{"compound": "SiHCH3/Co(0001) adsorption system", "method": "rev-vdW-DF2", "remark": "this method missed its lab check", "formation energy relative to CH4(g), SiH4(g) and H2(g) [eV]": -1.26}
{"compound": "otherwise hydrogen-covered silicon (110) surface", "system": "reaction AsH2C(CH3)3(g) → AsHC(CH3)3* + H* (dissociative adsorption) at two bonded surface atoms (bare Si and bare Si), surface cell area 1.25 nm²", "method": "transition-state theory on r2SCAN+rVV10", "remark": "this method missed its lab check on barriers", "base-10 logarithm of the rate constant (s⁻¹) at 400 °C, with the adsorbed state as the initial state": 9.6, "base-10 logarithm of the rate constant (s⁻¹) at 600 °C, with the adsorbed state as the initial state": 10.4, "base-10 logarithm of the rate constant (s⁻¹) at 800 °C, with the adsorbed state as the initial state": 10.9, "base-10 logarithm of the rate constant (s⁻¹) at 1000 °C, with the adsorbed state as the initial state": 11.3}
{"compound": "copper", "space_group": "Fm-3m", "system": "Cu-site Ru impurity at the 60° dislocation (b = 1/2⟨110⟩), b = 1/2⟨110⟩, ξ ∥ ⟨110⟩, (111) glide plane, defect repeated periodically every 7.6 Å along the line", "method": "DFT-PBEsol", "d_NN(Ru) in the bulk [Å]": 2.54, "Löwdin charge of Ru in the bulk [e]": -0.52}
{"compound": "cubic boron nitride", "system": "oxygen-for-nitrogen substitution (O(N)), charge -1, atom: O with 3 B at 1.53 to 1.54 Å, part of the defect", "method": "HSE06 ΔSCF on r2SCAN geometries", "remark": "such values missed their lab check", "O 1s core-level binding energy shift relative to substitutional O on the N site in charge state +1 [eV]": -2.13}
{"compound": "surface reaction AlCl2F* → AlCl2* + F* on the Al-terminated γ-TiAl(110) surface", "method": "harmonic transition-state theory on r2SCAN+rVV10//rev-vdW-DF2", "remark": "the same calculation in rev-vdW-DF2 missed its lab check on barriers; the slab's lower magnetic state isn't used", "base-10 logarithm of the forward reaction rate constant in s⁻¹ at 200 °C": 5.7, "base-10 logarithm of the forward reaction rate constant in s⁻¹ at 300 °C": 7.0, "base-10 logarithm of the forward reaction rate constant in s⁻¹ at 400 °C": 8.0, "lg(k_rev/s⁻¹) at 300 °C, site-normalised, unit coverages": 10.6, "base-10 logarithm of the reactive sticking coefficient at 300 °C": 0.0}
{"compound": "S at the coincidence interface of Rh(111) with Ti(0001)", "system": "one solute atom per 1.00 nm², matched at 16:13 surface cells, rotated by 13.9°, Ti strained by 1.6% and 1.6%", "method": "DFT-r2SCAN", "remark": "this method missed its lab check; an idealized interface, with no sites tried inside the Ti; a lower, rearranged form isn't counted; the conductor would break within itself first", "Rice-Wang change in work of separation per solute atom, solute on the Rh fracture surface (negative if embrittling) [eV]": -2.31, "change in work of separation per area for cleavage that leaves the solute on rhodium [J m-2]": -0.37}
{"compound": "gaseous AsH2Cl", "system": "name: chloroarsine", "method": "CCSD(T)//ωB97X-D3(BJ)", "first vertical ionization energy [eV]": 10.33}
{"compound": "gaseous BMe2(SMe)", "system": "name: (methanethiolato)dimethylborane", "method": "ωB97M-V//ωB97X-D3(BJ)", "remark": "not checked against measurements", "first vertical ionization energy [eV]": 9.39, "adiabatic IE [eV]": 8.95}
{"compound": "two-atom system of uncharged N and Co in free space", "system": "lowest-energy electronic solution found", "method": "scalar-relativistic r2SCAN", "gap from the lowest to the next electron configuration found with the atoms 0.5 Å apart [eV]": 0.37, "gap from the lowest to the next electron configuration found with the atoms 0.6 Å apart [eV]": 0.35, "gap from the lowest to the next electron configuration found with the atoms 0.7 Å apart [eV]": 0.28, "gap from the lowest to the next electron configuration found with the atoms 0.8 Å apart [eV]": 0.17, "gap from the lowest to the next electron configuration found with the atoms 0.9 Å apart [eV]": 0.08, "gap from the lowest to the next electron configuration found with the atoms 1 Å apart [eV]": 0.02}
{"compound": "intact Si–Si bond close to the SiO2/Si(001) interface", "system": "0.2 Å deep in a-SiO2, measured from interface 2", "method": "DFT-r2SCAN", "remark": "one site in one model; shallow levels aren't counted", "charge state stable for all Fermi levels in the Si band gap [e]": 0.00}
{"compound": "H interstitial defect in a low-density amorphous InGaZnO4 network (4.75 g cm⁻³)", "system": "avg. of 3 sites, 1 Ga + 1 Zn around the O of the OH group", "method": "DFT-HSE06", "remark": "a learned potential made the glass; not checked against measurements", "lowest single-hop barrier for proton transfer to another O, charge +1 [eV]": 0.84}
{"compound": "splitting of surface-bound HCl into surface-bound Cl and H on (112)-oriented, Si-terminated tetragonal MoSi2 predosed with nitrogen to a surface density of 9.7 atoms/nm²", "system": "1.24 nm² surface supercell", "method": "optB88-vdW//rev-vdW-DF2", "remark": "the same calculation in rev-vdW-DF2 missed its lab check on clean surfaces' barriers; the surface itself rearranges; an adsorbed state may be short-lived; only a state on top of the layer, and a chemisorbed one may have been missed; the layer has a lower arrangement that the search missed; the barrier may be too high, as the path starts above the reactants' lowest state; may include a further rebuilding of the surface", "activation energy (E_a) relative to the adsorbed reactant state [eV]": 0.52}
{"compound": "a single Cu adatom on Ir(111) under 1.5% of biaxial compression", "method": "transition-state theory on r2SCAN+rVV10", "remark": "not checked against measurements", "single-path hopping rate in the most favorable direction at 25 °C [s⁻¹]": 4.6e+09, "single-path hopping rate in the most favorable direction at 100 °C [s⁻¹]": 1.6e+10, "single-path hopping rate in the most favorable direction at 250 °C [s⁻¹]": 6.5e+10}
{"compound": "the gas-phase ion-pair formation e⁻ + NbO(OH)2 → Nb(OH)2⁺ + O⁻ + e⁻", "method": "ωB97M-V//ωB97X-D3(BJ)", "remark": "not checked against measurements; unsure, as CCSD(T) disagrees", "thermochemical onset at 0 K [eV]": 12.64}
{"compound": "ZrIrSi", "space_group": "Pnma", "system": "r2SCAN structure, axes b < a < c", "method": "HSE06 + Boltzmann transport with a constant mean free path", "remark": "the same calculation in r2SCAN missed its lab check; the mean Hall coefficient's sign depends on the scattering that is assumed", "ordinary Hall coefficient for B ∥ a and ω_cτ ≪ 1 at 295 K (R_H < 0 for electrons) [×10⁻¹⁰ m³/C]": -0.771, "ordinary R_H at 295 K (H ∥ b, low-field limit, negative if electron-like) [×10⁻¹⁰ m³/C]": 1.64, "ordinary weak-field Hall coefficient at 295 K with the field along the c axis (negative for electron-like carriers) [×10⁻¹⁰ m³/C]": -1.64, "ordinary Hall coefficient R_0 in the weak-field limit at 295 K, averaged over directions (negative for electron-like carriers) [×10⁻¹⁰ m³/C]": -0.257}
{"compound": "reaction Ta(N(CH3)2)2N* → Ta(N(CH3)2)2* + N* on N-terminated ε-TaN(10-11)", "method": "harmonic transition-state theory on rev-vdW-DF2", "remark": "this method missed its lab check on barriers; the saddle has no imaginary mode on a rigid slab", "base-10 logarithm of the forward reaction rate constant in s⁻¹ at 200 °C": -3.8, "base-10 logarithm of the forward reaction rate constant in s⁻¹ at 300 °C": -0.8, "base-10 logarithm of the forward reaction rate constant in s⁻¹ at 400 °C": 1.2, "lg(k_rev/s⁻¹) at 300 °C, site-normalised, unit coverages": 9.7}
{"compound": "bond cleavage in the gas-phase Ca(O2CH) anion yielding neutral Ca and the O2CH anion", "method": "ωB97M-V//ωB97X-D3(BJ)", "remark": "not checked against measurements", "E_diss at 0 K [eV]": 1.94}
{"compound": "methyl-functionalized amorphous SiO2 representing SiOCH (Si-CH3 density 2.8 nm⁻², OH density 1.4 nm⁻²) after the surface reaction O-H* + MoOF4 → O-MoOF3* + HF", "system": "H2 adsorbed, 1.45 nm² surface unit cell", "method": "r2SCAN+rVV10", "remark": "one patch of a glass that a learned potential made; the reference surface relaxed to a lower form; the slab may have a lower form", "shortest distance from the molecule's H to the surface's Mo [Å]": 2.74, "net charge of the adsorbed molecule by Bader charge analysis [e]": 0.02}
{"compound": "Si42C10O64 model of amorphous silicon oxycarbide containing 9 at.% carbon and no hydrogen", "system": "reaction Si-O + HF → Si-F + H-O of one molecule with one Si-O bond, single site chosen for a low-energy transition state: bond length 1.7 Å, Si under attack with 3 O and 1 C neighbors, departing O with 2 Si neighbors and a bond angle of 125°", "method": "PBE0-D3(BJ) on r2SCAN+rVV10 geometries", "remark": "barely checked against measurements; the glass is a bond-switching model; probably about 0.2 eV too low, to judge by coupled cluster on molecules", "barrier height ΔE‡ relative to the infinitely separated molecule and glass [eV]": 0.09, "ΔE‡ relative to the molecule's lowest minimum beside the bond [eV]": 0.42}
{"compound": "gas-phase reaction BMe2(OiPr) → BMe2 + OiPr", "method": "a collision-limit estimate on CCSD(T)//PBE0-D3(BJ)", "remark": "not checked against measurements", "upper bound on log10(k∞/s⁻¹) at 200 °C": -44.2, "upper bound on log10(k∞/s⁻¹) at 300 °C": -33.0, "upper bound on log10(k∞/s⁻¹) at 400 °C": -25.1}
{"compound": "an interstitial N2 molecule in amorphous In-Ga oxide (In:Ga = 1:1)", "system": "at a site beside a void where it rests at charge 0 as an N2 molecule, with N bonded to no metal, and N bonded to no metal, Fermi level at the conduction band minimum, against N2 gas", "method": "HSE06 (relaxed in HSE06)", "remark": "a learned potential made the glass; not checked against measurements; without dispersion; one site in one model", "formation energy at charge 0 [eV]": 1.19}
{"compound": "non-crystalline Ga-Zn oxide of metal composition Ga:Zn = 1:5", "system": "H atom (neighbours Zn at 1.68 Å (which has 3 O), Zn at 1.75 Å (3 O); nearest O at 2.90 and 2.93 Å) at an O vacancy holding one H (charge 0; as H on metal; the missing O was bonded to 1 Ga and 2 Zn; nearest metals Zn at 1.8 Å, Zn at 2.1 Å, Zn at 2.7 Å, Zn at 2.8 Å and Ga at 2.8 Å)", "method": "LAK on r2SCAN geometries", "remark": "a learned potential made the glass; the structure isn't a minimum in HSE06; this form is never the stable one in HSE06", "s-channel spin population in the atom's projector augmented-wave sphere [electrons]": 0.001}
{"compound": "Ti-for-Cu substitution at the (211) twin boundary in θ-CuAl2", "system": "optimal segregation site, A = 0.74 nm² per solute atom", "method": "DFT-r2SCAN", "remark": "a lower, rearranged form isn't counted", "r_min(Ti–Cu) measured from the solute [Å]": 2.43, "r_min(Ti–Al) measured from the solute [Å]": 2.54, "atomic volume of the Ti solute (Voronoi) [Å3]": 13.9}
{"compound": "gaseous hexafluoroacetylacetone (enol) (Hhfac)", "system": "C atom (bonded to 3 F and C; C-F 1.32 to 1.35 Å, C-C 1.54 Å), isolated molecular species", "method": "HSE06 ΔSCF on r2SCAN+rVV10 geometries", "C 1s core-electron binding energy (CEBE) relative to vacuum after calibration to a single measured line [eV]": 299.05, "C 1s core-level shift with respect to C bound to 4 H atoms in gaseous CH4 [eV]": 8.21}